First-principles data

Ca2Mg5Y (I4/mmm); PET-OMAD-S (machine-learned potential); lowest optical phonon at the zone centre (negative if imaginary) 75.02 cm⁻¹
Fe5Al3 (Cmmm); HISS; density of states within about 0.4 eV of the Fermi level 0.239 states/eV per atom; spin polarisation near the Fermi level -3.84 %; largest spin moment on one atom 3.039 μB
LiFePb$_2$O$_6$, (010) slab, thickness: approx. 8 Å, indexing: ordered cell; HSE06 hybrid DFT (remark: not the ground state); net moment 0.30 μB per atom
MgZn2-type BaMg$_2$, neutral Mg vacancy defect (Vac$_{Mg}$) (12-fold site), in the barium-rich limit, using a cell of 36 atoms; HSE06 hybrid DFT (remark: doubtful: it includes the strain energy of another functional's geometry); defect formation energy 0.68 eV
Hf$_5$MoN$_6$ (P-62m, #189); r2SCAN+SOC; density of states within about 0.4 eV of the Fermi level 0.320 states/eV per atom
H$_2$HgNBr (Pmma, #51); HSE06+D3; shear modulus (Hill average) 9.92 GPa; Young's modulus (Hill average) 26.82 GPa; Poisson's ratio (Hill average) 0.352; longitudinal speed of sound in a polycrystal 2.704 km/s; transverse speed of sound in a polycrystal 1.292 km/s; elastic Debye temperature 169.7 K
Mo$_4$Rh$_5$Zn (P4/mmm, #123), (110) face, 3.9 Å thick; DFT (PBEsol); surface energy 2.82 J/m²
Li$_2$SrGeS$_4$ (I-42m, #121), (100) face, 16.3 Å thick; SOGGA; electron affinity 4.16 eV
TaNb4Ru5 (P4/m), (101) surface, 11.2 Å film; r2SCAN meta-GGA; density of states within about 0.2 eV of the Fermi level 0.748 states/eV per atom
LaRh6Si3Sb (P-6m2), Ge substituting for Si, 1 in 9; r2SCAN-L; density of states within about 0.4 eV of the Fermi level 0.422 states/eV per atom
manganese dioxide (MnO$_2$) (Fd-3m, #227), neutral Mn vacancy defect (Vac$_{Mn}$), in the oxygen-rich limit, using a cell of 24 atoms; r2SCAN+rVV10 (remark: not the ground state); defect formation energy 3.76 eV
RhSbO$_4$ (P2$_1$/c, #14), Ti substitutional on Sb (Ti$_{Sb}$), 25% Ti doping; r2SCAN meta-GGA; lattice constant a 5.538 Å; lattice constant b 4.623 Å; lattice constant c 5.564 Å; mean distance from the doped site to its 6 nearest neighbours 1.969 Å; change in volume per atom -1.782 %
Zr$_4$C$_3$O (Cmmm, #65), F substitutional on O (F$_{O}$), site fraction 1/4; HSE06 hybrid DFT; density of states within about 0.4 eV of the Fermi level 0.208 states/eV per atom
RaHN (I4mm), C substituting for N, 1 in 8; DD-r2SCANH (remark: doubtful); calculated widest gap near the Fermi level 1.126 eV
BN (P-6m2), neutral N vacancy (site 1 of 2), 48-atom cell; r2SCAN+rVV10; net spin moment of the cell 1 μB; largest spin moment on one atom 0.049 μB
FrBrCl$_3$ (P1, #1), neutral Cl vacancy defect (Vac$_{Cl}$) (site 1 of 6), periodic cell with 30 atoms; optB86b-vdW; net spin moment of the cell 1 μB; largest spin moment on one atom 0.412 μB